Task: estimate the r2SCAN+rVV10 with HSE06 band edges result for P6/mmm ZrB2(0001) on P-3m1 SrZn2P2(0001) (remark: this method failed a lab check: a barrier's change between two metals on one substrate).
Answer: electron barrier height 0.559 eV and hole barrier height 0.886 eV